Relaxed structures from a DFT study of interstitial H in amorphous In-W oxide (In:W = 5:1)

They can include metastable forms and reference structures, such as a clean host or a free molecule. Learned potentials proposed many of the starting structures, and made any amorphous part.

A periodic cell (HIn50O105W10, charge +1), relaxed in r2SCAN:
166
Lattice="13.115 0 0 0 13.115 0 0 0 13.115" pbc="T T T"
O 1.934 5.567 0.028
In 6.9 11.2 0.158
In 1.613 11.874 0.199
O 10.686 5.652 0.427
O 5.75 9.34 0.394
O 11.065 10.52 0.351
O 6.233 2.132 0.522
O 4.72 4.384 0.549
W 9.578 9.27 0.465
In 12.338 1.544 0.616
In 4.567 0.957 0.733
O 12.891 7.45 0.783
O 6.059 6.662 1.006
W 6.3 4.862 1.206
In 2.768 3.897 1.279
O 5.822 12.473 1.275
O 10.685 13.037 1.253
O 8.419 10.303 1.448
O 0.652 10.361 1.369
In 9.738 4.04 1.55
O 3.104 12.651 1.517
O 0.331 13.098 1.493
O 8.416 2.369 1.758
In 1.707 6.901 1.76
O 10.287 8.313 1.751
O 3.303 8.608 1.77
O 1.055 2.733 2.022
O 0.009 5.409 2.083
O 11.305 2.519 2.196
O 7.994 5.166 2.229
In 11.96 11.592 2.192
O 3.763 2.192 2.307
In 11.453 6.691 2.394
In 5.4 8.492 2.417
In 1.968 0.948 2.59
O 2.935 5.477 2.626
In 9.784 1.054 2.805
In 4.842 11.779 2.931
O 5.742 4.308 3.045
In 1.721 9.814 3.118
In 12.719 3.741 3.183
O 6.267 10.243 3.176
O 10.71 4.828 3.381
O 10.389 10.615 3.369
O 1.123 7.899 3.485
In 8.315 10.904 3.522
O 8.193 12.976 3.485
O 3.252 10.857 3.898
O 11.734 13.062 3.945
O 5.524 7.11 3.957
O 0.033 10.832 3.969
In 4.925 2.385 4.085
In 7.224 5.707 4.094
O 4.53 0.307 4.185
In 4.038 5.516 4.329
O 1.383 0.175 4.416
O 8.792 7.245 4.361
O 11.596 7.534 4.378
O 9.51 2.005 4.655
In 11.535 9.652 4.746
O 3.457 3.57 4.999
O 0.079 4.566 5.039
In 0.354 6.783 5.084
In 10.159 3.901 5.222
W 12.902 12.634 5.229
In 8.066 0.669 5.418
In 3.184 12.33 5.438
O 8.3 4.733 5.547
O 8.093 11.217 5.57
O 6.359 2.235 5.661
O 2.349 6.129 5.654
O 5.641 5.423 5.911
O 6.626 9.137 5.935
W 9.621 7.296 5.955
O 4.886 11.242 6.092
In 1.826 4.077 6.167
O 12.004 11.251 6.227
O 12.62 0.905 6.289
O 10.367 8.876 6.333
O 1.363 11.808 6.448
O 10.678 5.943 6.545
In 5.651 7.441 6.496
W 6.552 10.846 6.544
O 0.65 8.382 6.564
O 6.825 12.89 6.862
O 3.377 0.643 7.011
In 6.978 3.973 6.955
O 9.532 0.29 7.135
O 10.564 3.294 7.149
H 4.248 5.05 7.118
O 8.259 7.264 7.089
O 3.973 8.407 7.27
In 5.372 1.15 7.387
In 2.29 7.275 7.504
In 0.248 10.185 7.485
O 1.088 3.039 7.749
O 3.574 5.105 7.832
In 12.157 2.229 7.914
O 5.234 3.237 8.049
O 0.676 5.966 8.049
In 1.716 0.072 8.123
O 7.565 2.057 8.204
O 6.552 10.54 8.301
O 5.896 7.043 8.544
W 8.812 0.841 8.641
In 10.184 4.793 8.608
O 8.044 4.856 8.589
O 13.067 0.716 8.988
O 0.966 11.32 9.081
In 12.533 7.066 9.236
In 7.816 7.444 9.175
O 12.545 9.107 9.244
O 5.261 13.083 9.24
O 8.941 9.22 9.315
W 4.28 4.068 9.432
In 4.64 8.54 9.365
O 10.16 1.66 9.499
O 11.96 3.747 9.451
In 0.844 4.36 9.454
O 10.509 6.747 9.544
O 2.418 8.079 9.552
O 3.872 10.629 9.638
O 8.224 12.618 9.666
O 2.737 0.064 10
O 3.819 2.49 10.114
In 10.729 9.578 10.14
In 7.633 10.639 10.129
O 2.812 4.983 10.15
O 5.552 4.707 10.446
O 6.469 8.89 10.477
In 1.816 9.993 10.458
O 10.845 11.577 10.531
W 4.457 12.175 10.501
In 12.693 12.543 10.543
O 1.317 2.673 10.641
In 7.651 4.308 10.63
O 9.758 4.492 10.794
O 0.251 6.027 10.917
O 7.802 6.422 11.035
O 7.615 2.315 11.232
In 11.023 2.816 11.188
W 2.445 1.515 11.312
In 2.342 6.711 11.345
O 5.954 11.54 11.35
O 4.312 7.632 11.588
In 9.857 6.455 11.712
O 4.172 0.405 11.848
O 0.32 10.928 11.759
O 11.552 0.765 11.853
O 1.159 0.424 12.019
O 10.811 8.469 11.983
O 3.142 11.032 12.026
O 8.652 10.668 12.088
In 6.421 7.672 12.181
O 1.713 8.593 12.161
In 10.12 12.34 12.399
O 12.491 3.346 12.608
O 8.202 0.159 12.89
O 2.95 2.321 12.857
O 9.682 2.682 12.852
O 8.454 8.009 12.928
In 3.686 9.209 12.9
In 12.839 9.226 12.905
W 7.924 1.938 13.004
O 7.404 4.352 12.977
In 12.866 5.352 12.989

A periodic cell (HIn50O105W10, charge +1), relaxed in HSE06:
166
Lattice="13.115 0 0 0 13.115 0 0 0 13.115" pbc="T T T"
O 1.939 5.573 0.036
In 6.889 11.182 0.161
In 1.606 11.89 0.188
O 10.69 5.661 0.411
O 5.747 9.329 0.391
O 11.058 10.525 0.354
O 6.237 2.065 0.491
W 9.579 9.28 0.453
In 12.298 1.56 0.625
O 4.731 4.352 0.584
In 4.556 0.941 0.732
O 12.902 7.469 0.796
O 6.06 6.644 0.963
W 6.3 4.864 1.217
In 2.775 3.888 1.297
O 5.797 12.445 1.263
O 10.676 13.052 1.27
O 8.415 10.288 1.443
O 0.654 10.392 1.364
O 0.315 0.008 1.466
In 9.733 4.058 1.547
O 3.079 12.67 1.504
O 10.269 8.304 1.722
O 3.315 8.61 1.75
O 8.413 2.39 1.75
In 1.716 6.897 1.757
O 1.068 2.753 2.065
O 13.11 5.42 2.066
O 11.299 2.532 2.21
O 7.989 5.19 2.227
In 11.955 11.616 2.196
O 3.76 2.173 2.309
In 11.456 6.704 2.381
In 5.388 8.504 2.415
In 1.944 0.948 2.58
O 2.928 5.47 2.631
In 9.759 1.08 2.803
In 4.846 11.785 2.938
O 5.758 4.3 3.043
In 1.714 9.83 3.104
In 12.712 3.767 3.176
O 6.26 10.246 3.163
O 10.702 4.836 3.378
O 10.384 10.624 3.35
O 1.201 7.905 3.482
In 8.313 10.914 3.506
O 8.207 12.976 3.508
O 5.522 7.08 3.892
O 3.243 10.872 3.867
O 0.024 10.827 3.952
O 11.755 13.056 3.962
In 4.899 2.382 4.088
In 7.216 5.721 4.088
O 4.539 0.299 4.193
In 4.036 5.535 4.325
O 11.647 7.569 4.33
O 1.39 0.155 4.404
O 8.777 7.248 4.41
O 9.483 2.019 4.653
In 11.514 9.665 4.726
O 3.463 3.594 4.997
O 0.117 4.615 4.996
In 0.386 6.819 5.059
In 10.122 3.912 5.216
W 12.921 12.621 5.227
In 8.038 0.699 5.411
In 3.197 12.31 5.436
O 8.26 4.715 5.534
O 8.066 11.127 5.548
O 6.332 2.243 5.662
O 2.362 6.141 5.677
O 5.627 5.448 5.921
W 9.606 7.308 5.989
O 6.578 9.086 5.957
In 1.821 4.099 6.137
O 4.856 11.172 6.099
O 12.024 11.232 6.214
O 12.646 0.876 6.291
O 10.386 8.87 6.322
O 1.373 11.789 6.436
O 10.659 5.951 6.509
W 6.534 10.808 6.52
In 5.634 7.415 6.578
O 0.676 8.382 6.562
O 6.759 12.856 6.746
In 6.945 3.963 6.943
O 3.383 0.601 7.02
O 9.493 0.282 7.132
O 10.641 3.324 7.12
H 4.243 5.034 7.129
O 8.288 7.266 7.158
O 3.968 8.369 7.342
In 5.369 1.125 7.384
In 2.269 7.278 7.528
In 0.241 10.169 7.478
O 1.081 3.098 7.726
In 12.205 2.235 7.902
O 3.592 5.1 7.855
In 1.734 0.005 8.129
O 5.217 3.218 8.055
O 0.673 5.994 8.102
O 7.526 1.981 8.191
O 6.609 10.551 8.272
W 8.815 0.836 8.645
O 8.064 4.744 8.566
In 10.19 4.76 8.613
O 5.921 7.055 8.603
O 13.094 0.698 8.97
O 0.975 11.283 9.072
In 7.817 7.52 9.217
O 12.5 9.1 9.214
O 5.265 13.054 9.242
In 12.525 7.071 9.281
W 4.28 4.057 9.438
In 4.623 8.516 9.414
O 8.959 9.253 9.367
O 10.143 1.686 9.484
O 11.972 3.724 9.46
In 0.845 4.367 9.458
O 10.518 6.707 9.544
O 2.4 8.086 9.58
O 3.889 10.624 9.666
O 8.245 12.613 9.66
O 2.756 0.06 9.995
O 3.826 2.491 10.132
In 7.626 10.662 10.137
O 2.822 4.979 10.157
In 10.747 9.624 10.165
O 5.559 4.691 10.426
O 6.47 8.914 10.492
In 1.824 9.997 10.474
W 4.457 12.175 10.505
O 1.338 2.665 10.622
In 7.661 4.315 10.609
O 10.862 11.606 10.558
In 12.7 12.567 10.553
O 9.759 4.494 10.793
O 0.253 6.023 10.939
O 7.812 6.424 11.027
O 7.635 2.339 11.233
In 11.02 2.827 11.196
W 2.451 1.516 11.307
In 2.336 6.712 11.354
O 5.949 11.556 11.361
O 4.314 7.644 11.579
In 9.868 6.455 11.699
O 4.163 0.405 11.846
O 0.319 10.924 11.751
O 11.548 0.779 11.861
O 1.169 0.411 11.98
O 10.821 8.484 11.977
O 3.138 11.027 12.035
O 8.647 10.697 12.101
In 6.427 7.68 12.181
O 1.717 8.595 12.169
In 10.121 12.358 12.414
O 12.487 3.35 12.617
O 8.232 0.197 12.882
O 2.922 2.312 12.854
O 9.688 2.707 12.861
O 8.462 8.04 12.889
In 3.687 9.21 12.897
In 12.852 9.238 12.921
W 7.927 1.961 12.997
O 7.386 4.314 13.003
In 12.873 5.35 12.997

A periodic cell (HIn50O105W10, charge +1), relaxed in r2SCAN:
166
Lattice="13.115 0 0 0 13.115 0 0 0 13.115" pbc="T T T"
O 1.914 5.582 0.075
In 6.886 11.186 0.158
In 1.626 11.883 0.197
O 11.072 10.497 0.35
O 5.746 9.32 0.407
O 4.694 4.4 0.518
O 10.67 5.644 0.47
W 9.583 9.267 0.486
In 12.394 1.57 0.636
O 6.237 2.202 0.582
In 4.578 0.978 0.7
O 12.88 7.447 0.823
O 6.044 6.638 1.015
W 6.279 4.83 1.197
In 2.766 3.906 1.288
O 5.837 12.497 1.26
O 10.69 13.015 1.268
O 0.67 10.365 1.375
O 8.418 10.303 1.451
O 3.125 12.649 1.512
O 0.346 13.095 1.501
In 9.745 4.019 1.591
O 8.43 2.354 1.766
In 1.712 6.882 1.815
O 10.291 8.313 1.772
O 3.298 8.604 1.789
O 1.051 2.719 2.013
O 0.008 5.407 2.124
O 11.321 2.506 2.212
O 7.987 5.138 2.209
In 11.979 11.588 2.198
O 3.758 2.194 2.277
In 11.441 6.676 2.416
In 5.401 8.496 2.439
In 1.991 0.942 2.596
O 2.954 5.465 2.671
In 9.795 1.037 2.806
In 4.838 11.796 2.906
O 5.743 4.269 3.022
In 1.74 9.806 3.124
In 12.741 3.727 3.22
O 6.269 10.264 3.165
O 10.726 4.812 3.404
O 10.387 10.61 3.369
O 1.096 7.906 3.51
In 8.312 10.913 3.527
O 8.189 12.977 3.491
O 5.55 7.083 3.91
O 3.289 10.827 3.913
In 4.937 2.389 4.047
O 0.045 10.816 3.967
O 11.741 13.04 3.955
In 7.231 5.682 4.086
O 4.494 0.315 4.158
O 8.857 7.198 4.232
O 1.384 0.149 4.407
In 4.065 5.546 4.396
O 11.585 7.516 4.402
O 9.551 1.972 4.659
In 11.55 9.655 4.739
O 3.506 3.577 4.999
O 0.135 4.532 5.073
In 0.361 6.744 5.098
In 10.175 3.864 5.234
W 12.909 12.618 5.24
In 8.076 0.684 5.421
In 3.17 12.322 5.422
O 8.302 4.647 5.514
O 6.359 2.193 5.619
O 8.078 11.231 5.58
O 2.352 6.126 5.659
W 9.689 7.26 5.821
O 5.766 5.484 5.898
O 6.507 9.195 5.955
In 1.925 4.067 6.234
O 12.004 11.231 6.231
O 4.903 11.379 6.203
O 12.647 0.892 6.294
O 10.367 8.849 6.297
O 1.362 11.765 6.441
O 10.675 5.896 6.48
O 0.657 8.335 6.59
W 6.563 10.88 6.588
In 5.8 7.411 6.663
In 6.939 3.939 6.92
O 8.243 7.246 6.887
O 3.329 0.647 6.981
O 6.915 12.952 6.957
O 9.602 0.285 7.129
O 10.612 3.242 7.15
In 5.328 1.109 7.339
O 4.015 8.226 7.363
In 2.277 7.174 7.535
In 0.237 10.142 7.49
O 1.106 3.042 7.792
In 12.223 2.217 7.934
O 3.424 5.042 7.902
O 5.236 3.132 8.025
In 1.727 0.009 8.132
O 0.619 5.94 8.088
O 7.715 2.191 8.161
O 6.635 10.57 8.339
W 8.862 0.888 8.602
In 10.202 4.665 8.625
O 8.062 4.944 8.56
O 6.211 7.478 8.727
O 13.08 0.667 8.982
In 8.265 7.178 9.01
O 0.956 11.271 9.081
O 12.463 9.089 9.229
O 5.243 13.056 9.21
W 4.175 4.094 9.275
In 12.481 7.056 9.25
In 4.502 8.536 9.416
O 8.91 9.17 9.434
O 10.212 1.665 9.5
O 11.971 3.741 9.484
In 0.866 4.361 9.508
O 10.422 6.688 9.451
O 2.34 8.062 9.57
O 3.87 10.604 9.657
O 8.234 12.719 9.683
H 6.661 8.555 9.916
O 2.728 0.012 10.011
O 3.67 2.471 9.98
In 7.712 10.757 10.139
O 5.512 4.841 10.163
In 10.719 9.616 10.207
O 2.774 4.901 10.348
In 1.807 9.996 10.49
W 4.455 12.185 10.499
In 7.558 4.344 10.615
O 10.838 11.615 10.555
In 12.711 12.563 10.584
O 1.195 2.635 10.694
O 6.396 9.113 10.681
O 9.704 4.486 10.799
O 0.184 6.057 10.951
O 7.787 6.467 11.015
O 7.556 2.356 11.24
In 11.022 2.824 11.213
W 2.449 1.556 11.267
In 2.322 6.681 11.372
O 5.972 11.602 11.356
O 4.325 7.642 11.548
O 4.193 0.43 11.824
In 9.796 6.423 11.797
O 0.304 10.904 11.769
O 11.567 0.787 11.89
O 1.193 0.399 12.002
O 10.797 8.425 11.995
O 3.151 11.018 12.045
O 8.664 10.692 12.104
In 6.425 7.625 12.227
O 1.726 8.575 12.186
In 10.122 12.369 12.427
O 12.458 3.379 12.646
O 2.947 2.346 12.819
O 9.657 2.701 12.85
O 8.194 0.191 12.875
O 7.383 4.391 12.936
In 3.685 9.195 12.919
In 12.853 9.209 12.933
W 7.914 1.965 13.002
In 12.855 5.374 13.021
O 8.446 7.998 12.964

A periodic cell (HIn50O105W10, charge +1), relaxed in HSE06:
166
Lattice="13.115 0 0 0 13.115 0 0 0 13.115" pbc="T T T"
O 1.919 5.583 0.085
In 6.874 11.166 0.149
In 1.618 11.895 0.186
O 11.064 10.502 0.349
O 5.741 9.31 0.404
O 6.24 2.099 0.523
O 10.671 5.65 0.473
W 9.583 9.278 0.48
In 12.347 1.583 0.649
O 4.716 4.355 0.566
In 4.558 0.951 0.7
O 12.887 7.461 0.83
O 6.047 6.622 0.969
W 6.286 4.841 1.219
O 5.804 12.456 1.242
In 2.774 3.896 1.308
O 10.68 13.03 1.284
O 8.415 10.297 1.443
O 0.668 10.394 1.37
O 0.329 0.004 1.473
O 3.097 12.664 1.505
In 9.737 4.031 1.596
O 10.279 8.311 1.748
O 8.418 2.371 1.754
In 1.717 6.876 1.814
O 3.305 8.607 1.775
O 1.059 2.739 2.053
O 13.107 5.42 2.114
O 11.313 2.518 2.233
O 7.985 5.162 2.217
In 11.973 11.614 2.202
O 3.751 2.172 2.281
In 11.438 6.686 2.411
In 5.387 8.512 2.438
In 1.963 0.944 2.585
O 2.949 5.46 2.675
In 9.765 1.06 2.804
In 4.839 11.801 2.913
O 5.766 4.257 3.025
In 1.729 9.819 3.111
In 12.735 3.753 3.218
O 6.259 10.267 3.155
O 10.377 10.627 3.349
O 10.719 4.812 3.408
O 1.147 7.911 3.505
In 8.304 10.927 3.511
O 8.193 12.983 3.509
O 5.544 7.051 3.838
O 3.273 10.845 3.881
O 0.032 10.814 3.951
O 11.763 13.038 3.971
In 4.912 2.391 4.051
In 7.227 5.694 4.095
O 4.514 0.306 4.171
O 8.85 7.202 4.26
O 1.391 0.138 4.398
In 4.061 5.568 4.395
O 11.609 7.548 4.372
O 9.521 1.984 4.66
In 11.524 9.68 4.719
O 3.514 3.606 5
O 0.176 4.581 5.037
In 0.386 6.779 5.082
In 10.142 3.87 5.237
W 12.927 12.611 5.241
In 8.035 0.718 5.411
In 3.181 12.309 5.418
O 8.27 4.63 5.515
O 6.33 2.212 5.622
O 8.044 11.158 5.556
O 2.368 6.147 5.68
W 9.698 7.275 5.826
O 5.77 5.519 5.903
O 6.47 9.151 5.967
In 1.927 4.096 6.217
O 12.024 11.221 6.22
O 4.864 11.298 6.202
O 12.667 0.871 6.297
O 10.394 8.852 6.285
O 10.675 5.902 6.426
O 1.368 11.752 6.429
O 0.684 8.338 6.589
W 6.538 10.846 6.563
In 5.807 7.396 6.737
O 6.837 12.919 6.847
In 6.914 3.941 6.924
O 8.287 7.253 6.921
O 3.332 0.611 6.99
O 9.566 0.278 7.127
O 10.668 3.273 7.14
In 5.316 1.105 7.338
O 4.024 8.183 7.432
In 0.224 10.127 7.484
In 2.263 7.189 7.553
O 1.094 3.097 7.772
In 12.26 2.221 7.93
O 3.44 5.014 7.917
O 5.242 3.117 8.044
O 7.71 2.15 8.134
O 0.627 5.971 8.14
In 1.739 13.063 8.136
O 6.674 10.575 8.306
W 8.874 0.888 8.606
In 10.208 4.638 8.646
O 8.074 4.92 8.567
O 6.239 7.485 8.772
O 13.102 0.651 8.97
In 8.292 7.178 9.033
O 0.966 11.233 9.07
O 12.416 9.078 9.199
O 5.25 13.04 9.212
W 4.178 4.087 9.287
In 12.475 7.06 9.292
O 10.428 6.659 9.438
O 10.213 1.678 9.491
O 11.981 3.723 9.498
In 0.869 4.367 9.511
In 4.495 8.523 9.456
O 8.921 9.167 9.472
O 2.331 8.075 9.595
O 3.886 10.603 9.676
O 8.242 12.708 9.652
H 6.652 8.559 9.909
O 2.747 0.013 9.998
O 3.678 2.477 9.998
In 7.71 10.756 10.13
O 5.519 4.829 10.155
In 10.724 9.639 10.221
O 2.78 4.911 10.346
In 1.815 10.001 10.504
W 4.459 12.186 10.496
In 7.569 4.354 10.617
O 10.851 11.625 10.578
In 12.709 12.579 10.589
O 1.218 2.631 10.68
O 6.4 9.119 10.678
O 9.714 4.498 10.81
O 0.181 6.055 10.974
O 7.8 6.459 11.036
O 7.596 2.378 11.227
In 11.023 2.835 11.228
W 2.452 1.551 11.264
In 2.314 6.682 11.38
O 5.967 11.608 11.354
O 4.326 7.651 11.548
O 4.181 0.424 11.819
In 9.803 6.427 11.811
O 0.302 10.899 11.759
O 11.565 0.794 11.897
O 1.203 0.381 11.963
O 10.796 8.433 11.991
O 8.655 10.713 12.106
O 3.143 11.01 12.052
In 6.431 7.639 12.219
O 1.728 8.574 12.193
In 10.124 12.379 12.438
O 12.461 3.381 12.659
O 2.924 2.329 12.817
O 8.231 0.225 12.854
O 9.671 2.723 12.864
O 8.449 8.028 12.944
In 3.683 9.194 12.918
In 12.864 9.219 12.949
W 7.92 1.982 12.987
O 7.369 4.333 12.976
In 12.863 5.371 13.034

A periodic cell (HIn50O105W10, charge -1), relaxed in r2SCAN:
166
Lattice="13.115 0 0 0 13.115 0 0 0 13.115" pbc="T T T"
O 1.952 5.615 0.098
In 6.893 11.251 0.081
In 1.604 11.938 0.143
O 5.748 9.375 0.32
O 10.692 5.702 0.406
W 9.575 9.299 0.416
O 11.03 10.565 0.372
O 6.276 2.1 0.487
O 4.807 4.419 0.536
In 4.554 1.005 0.61
In 12.346 1.6 0.602
O 12.907 7.51 0.839
O 6.132 6.693 0.902
In 2.843 3.946 1.246
W 6.377 4.902 1.217
O 5.787 12.503 1.185
O 10.716 13.093 1.225
O 0.653 10.418 1.345
O 8.361 10.284 1.392
O 3.106 12.714 1.444
O 0.352 0.038 1.459
In 9.766 4.084 1.546
O 10.209 8.319 1.722
O 8.453 2.409 1.796
In 1.74 6.891 1.836
O 3.299 8.665 1.763
O 1.105 2.775 1.94
O 0.025 5.444 2.094
O 3.798 2.221 2.22
O 11.355 2.534 2.236
O 8.076 5.329 2.226
In 11.985 11.655 2.16
In 5.423 8.526 2.337
In 11.467 6.739 2.359
In 1.999 0.999 2.555
O 3.036 5.493 2.643
In 9.831 1.075 2.821
In 4.781 11.836 2.834
O 5.886 4.249 2.975
In 1.693 9.824 3.108
O 6.208 10.309 3.122
In 12.798 3.75 3.177
O 10.743 4.863 3.336
O 10.343 10.706 3.305
O 8.191 13.024 3.447
O 1.177 7.902 3.545
In 8.258 10.954 3.45
O 5.593 7.056 3.71
O 3.18 10.971 3.822
O 0.029 10.901 3.932
O 11.736 13.097 3.907
In 4.999 2.432 3.989
O 4.521 0.356 4.115
In 7.314 5.83 4.122
O 11.636 7.728 4.255
O 1.371 0.298 4.4
In 4.101 5.634 4.398
O 9.568 1.967 4.7
O 8.845 7.327 4.655
In 11.489 9.812 4.708
O 3.603 3.626 4.955
O 0.327 4.495 4.971
In 0.345 6.747 5.133
In 10.194 3.892 5.171
W 12.906 12.723 5.216
In 8.022 0.685 5.392
In 3.193 12.394 5.406
O 8.345 4.693 5.503
O 8.023 11.159 5.496
O 6.399 2.267 5.611
O 2.386 6.169 5.633
O 5.8 5.571 5.835
O 11.33 5.885 5.942
W 10.127 7.229 5.91
O 6.483 9.094 5.851
O 4.714 11.141 6.146
O 12.537 0.986 6.247
In 2.019 4.044 6.216
O 12.011 11.332 6.214
O 10.71 8.857 6.427
W 6.446 10.802 6.444
O 1.343 11.883 6.394
O 0.779 8.38 6.583
O 6.62 12.862 6.615
In 6.931 3.986 6.873
In 5.997 7.356 6.928
O 3.341 0.725 6.953
O 9.409 0.264 7.156
O 10.563 3.466 7.158
In 5.342 1.209 7.37
O 9.338 6.737 7.437
In 0.254 10.178 7.432
In 2.356 7.127 7.539
O 4.157 8.159 7.478
O 1.029 3.007 7.705
In 12.118 2.326 7.911
O 3.156 4.949 7.908
O 5.18 3.288 7.967
In 1.681 0.16 8.072
O 0.591 5.995 8.085
O 7.438 1.916 8.249
O 6.623 10.549 8.191
O 7.962 4.681 8.581
W 8.783 0.834 8.697
In 10.101 4.862 8.69
O 13 0.733 8.915
In 7.843 7.49 8.95
O 0.938 11.354 9.018
O 5.241 13.014 9.14
O 4.95 6.149 9.233
W 4.199 4.194 9.322
O 8.959 9.231 9.349
O 12.568 9.152 9.273
In 0.913 4.359 9.403
In 12.595 7.109 9.371
O 10.145 1.73 9.462
O 11.952 3.831 9.474
In 4.476 8.496 9.504
O 2.303 8.059 9.563
O 3.796 10.607 9.614
O 10.598 6.745 9.744
O 8.24 12.592 9.718
O 3.528 2.495 9.794
O 2.711 0.043 9.934
H 5.648 6.095 9.898
In 7.578 10.609 10.077
In 10.747 9.627 10.153
O 6.386 8.819 10.327
O 2.762 4.877 10.414
In 1.726 10.008 10.419
W 4.403 12.181 10.431
O 10.866 11.632 10.523
In 12.723 12.611 10.525
O 5.501 4.175 10.588
In 7.566 4.232 10.622
O 1.128 2.668 10.679
O 9.663 4.485 10.822
O 7.679 6.421 10.869
O 0.271 6.054 11.002
W 2.453 1.63 11.174
In 11.034 2.873 11.183
O 7.755 2.229 11.252
O 5.921 11.503 11.269
In 2.336 6.692 11.388
O 4.277 7.677 11.62
O 4.207 0.447 11.733
In 9.774 6.461 11.715
O 0.286 10.961 11.744
O 11.572 0.816 11.829
O 1.223 0.441 11.933
O 10.855 8.549 12.005
O 8.639 10.672 12.038
O 3.122 11.067 12
In 6.435 7.706 12.127
O 1.691 8.625 12.145
In 10.139 12.379 12.375
O 12.46 3.408 12.644
O 3.007 2.419 12.711
O 8.5 8.001 12.788
O 9.756 2.679 12.9
In 3.645 9.266 12.899
In 12.843 9.253 12.907
O 8.246 0.141 12.961
W 7.983 1.936 13.04
O 7.497 4.305 13.022
In 12.879 5.397 13.009

A periodic cell (HIn50O105W10, charge -1), relaxed in HSE06:
166
Lattice="13.115 0 0 0 13.115 0 0 0 13.115" pbc="T T T"
O 1.948 5.617 0.102
In 6.89 11.23 0.088
In 1.604 11.956 0.136
O 5.753 9.355 0.317
O 10.683 5.703 0.392
W 9.582 9.304 0.393
O 11.023 10.576 0.376
O 6.286 2.051 0.523
In 4.545 1.001 0.619
In 12.31 1.614 0.615
O 4.808 4.399 0.57
O 12.907 7.527 0.842
O 6.142 6.669 0.871
W 6.371 4.897 1.232
O 5.759 12.472 1.166
O 10.715 13.105 1.246
In 2.842 3.949 1.266
O 0.656 10.446 1.336
O 0.341 0.062 1.438
O 8.369 10.267 1.383
O 3.087 12.736 1.441
In 9.759 4.093 1.552
O 10.205 8.316 1.684
O 8.466 2.416 1.804
In 1.734 6.894 1.824
O 3.311 8.673 1.75
O 1.114 2.801 1.982
O 0.003 5.458 2.075
O 3.786 2.215 2.226
O 8.06 5.324 2.234
In 11.984 11.672 2.164
O 11.361 2.543 2.257
In 11.461 6.749 2.348
In 5.417 8.541 2.336
In 1.977 1.007 2.547
O 3.02 5.504 2.647
In 9.827 1.092 2.832
In 4.788 11.847 2.84
O 5.884 4.244 2.986
In 1.696 9.844 3.088
O 6.211 10.318 3.102
In 12.791 3.783 3.177
O 10.733 4.865 3.333
O 10.347 10.707 3.298
In 8.266 10.962 3.436
O 1.208 7.923 3.524
O 8.213 13.021 3.471
O 5.593 7.04 3.662
O 3.186 10.976 3.801
O 0.025 10.894 3.915
O 11.754 13.089 3.928
In 4.971 2.441 3.997
O 4.526 0.359 4.115
In 7.307 5.835 4.123
O 11.655 7.731 4.236
O 1.379 0.274 4.387
In 4.098 5.654 4.391
O 9.552 1.981 4.7
O 8.852 7.305 4.658
In 11.485 9.811 4.691
O 0.358 4.568 4.934
O 3.599 3.655 4.958
In 0.379 6.787 5.102
In 10.162 3.9 5.178
W 12.928 12.704 5.216
In 8.005 0.714 5.387
In 3.205 12.383 5.397
O 8.308 4.67 5.492
O 8.005 11.098 5.475
O 6.373 2.268 5.619
O 2.408 6.203 5.646
O 5.796 5.604 5.835
O 11.303 5.885 5.92
W 10.125 7.227 5.91
O 6.444 9.07 5.87
O 4.729 11.135 6.125
In 2.016 4.092 6.208
O 12.037 11.308 6.202
O 12.575 0.95 6.257
O 10.717 8.853 6.398
W 6.449 10.78 6.431
O 1.359 11.856 6.379
O 0.792 8.377 6.574
O 6.621 12.849 6.581
In 6.89 3.997 6.864
O 3.356 0.672 6.971
In 5.984 7.351 6.971
O 9.4 0.265 7.137
O 10.617 3.473 7.146
In 5.349 1.185 7.37
O 9.337 6.75 7.43
In 0.24 10.151 7.432
O 4.151 8.153 7.516
In 2.346 7.146 7.556
O 1.006 3.088 7.686
In 12.158 2.32 7.908
O 3.176 4.947 7.902
O 5.171 3.269 7.976
In 1.71 0.061 8.085
O 0.604 6.031 8.142
O 6.654 10.549 8.171
O 7.426 1.863 8.266
O 7.973 4.622 8.56
W 8.785 0.808 8.683
In 10.098 4.821 8.694
O 13.05 0.722 8.912
In 7.852 7.51 8.957
O 0.952 11.306 9.009
O 4.948 6.137 9.226
O 12.501 9.137 9.226
O 5.25 13.002 9.158
W 4.192 4.197 9.314
In 0.899 4.368 9.412
In 12.567 7.112 9.405
O 8.96 9.23 9.39
O 10.123 1.713 9.459
O 11.95 3.797 9.489
In 4.471 8.497 9.526
O 2.305 8.086 9.582
O 3.815 10.618 9.642
O 10.591 6.689 9.749
O 8.265 12.559 9.69
O 3.529 2.509 9.814
O 2.735 0.044 9.939
H 5.652 6.076 9.878
In 7.566 10.606 10.079
In 10.745 9.671 10.164
O 6.377 8.823 10.338
O 2.757 4.896 10.392
In 1.755 10.023 10.443
W 4.416 12.189 10.446
In 12.727 12.636 10.539
O 5.5 4.18 10.563
In 7.557 4.219 10.596
O 10.883 11.656 10.551
O 1.149 2.676 10.686
O 9.643 4.463 10.816
O 7.674 6.41 10.859
O 0.263 6.066 11.022
W 2.459 1.636 11.174
In 11.019 2.87 11.194
O 7.733 2.245 11.286
O 5.926 11.512 11.281
In 2.328 6.697 11.39
O 4.272 7.678 11.62
O 4.208 0.452 11.74
In 9.762 6.442 11.704
O 0.296 10.963 11.733
O 11.566 0.825 11.844
O 1.233 0.433 11.904
O 10.873 8.581 11.993
O 8.636 10.687 12.046
O 3.128 11.062 12.018
In 6.439 7.697 12.121
O 1.696 8.63 12.152
In 10.14 12.391 12.394
O 2.991 2.406 12.715
O 12.443 3.411 12.653
O 8.519 8.016 12.745
O 9.749 2.69 12.911
In 3.652 9.259 12.897
In 12.853 9.266 12.913
O 8.266 0.164 12.967
In 12.875 5.395 13.011
W 7.98 1.947 13.056
O 7.474 4.273 13.053
